Computed values

MnCu₄S₅ in I4̄, no. 82, (100) slab, 16.2 Å film by DFT-HSE06 -> WF 6.04 eV
Fe₄Ge, thin (110)-oriented layer, about 9 Å thick, with Os for the outermost Fe by DFT-HSE06 -> computed band-gap energy 0.00 eV
TiMo₅Al₂ in R3̄m, no. 166, neutral aluminum vacancy, 32-atom cell, from the pure elements by PET-OMAD-S (machine-learned potential) -> energy of formation 2.00 eV
Ba₃Pd₃Cu, thin (001)-oriented layer, about 15 Å thick (on the ordered crystal's own axes), with Au for the outermost Pd by DFT-r2SCAN -> density of states N(E) averaged over approximately EF ± 0.2 eV 0.659 states/eV per atom
InGa2Al3Sb6 in Cm, Si substituting for Ga (site 2 of 2), 1 in 6 by DFT-PBEsol -> computed maximum gap around the Fermi energy 0.227 eV, computed E_LUMO − E_HOMO 0.000 eV
LiScPdGe in F-43m by HSEsol -> computed band-gap energy 0.80 eV
Fe8Al in I4/mmm, neutral H interstitial, 27-atom cell, Al-rich by MACE-MPA-0 (machine-learned potential) -> energy of formation 0.26 eV
Pt3Pd13 in Amm2 by HSE12 -> density of states N(E) averaged over approximately EF ± 0.4 eV 1.104 states/eV per atom
Zr₃Ir₂NiZnAl₂ in Cm, no. 8, hafnium substituting for zirconium (site 1 of 2), 1 in 9 by MS-B86bl (remark: doubtful: it includes the strain energy of another functional's geometry) -> ΔE_sub 0.02 eV
Pd₉Au₂Zn in P4/mmm, no. 123 by HISS -> density of states N(E) averaged over approximately EF ± 0.4 eV 0.650 states/eV per atom
SrSnS2 in P21/m, (010) surface, 6.2 Å film by DFT-r2SCAN -> CBM depth below vacuum 3.69 eV
WPt₆Cu in P4/mmm, no. 123, gold substituting for copper, 1 in 4 by r2SCAN+rVV10 -> density of states N(E) averaged over approximately EF ± 0.4 eV 0.671 states/eV per atom
TiSe in P6̄m2, no. 187 by DFT-r2SCAN -> density of states N(E) averaged over approximately EF ± 0.4 eV 0.322 states/eV per atom
Sc₃Sb₂Te, thin (010)-oriented layer, about 12 Å thick ({110} on the underlying cubic axes), with As for the outermost Sb by DFT-HSE06 -> density of states N(E) averaged over approximately EF ± 0.2 eV 0.613 states/eV per atom
Au₅In₂Sb₂ in P3̄m1, no. 164, (112̄0) slab, 6.1 Å film by DFT-HSE06 (remark: doubtful: it includes the strain energy of another functional's geometry) -> surface energy per unit area 0.53 J/m2
MgY₃Pd₂CuAl₂ in Amm2, no. 38, (010) slab, 12.3 Å film by DFT-PBEsol -> WF 3.09 eV